Computed values

Compound & Case & Theory & Remark & ⁹¹Zr isotropic hyperfine coupling constant [MHz] \\
\hline
monoclinic zirconium(IV) oxide & Mo_Zr, charge +1, spin 1/2, about C1 symmetry, nucleus: Zr with 7 O at 2.03 to 2.28 Å, 3.32 Å from the atom with the most spin & r2SCAN on HSE06 geometries & hardly checked against measurements for such a metal; the isotropic part is numerically unsure by about 3 MHz; the isotropic part lacks core polarization; in a test radical the isotropic part was over 25% off the all-electron value & -4.63 \\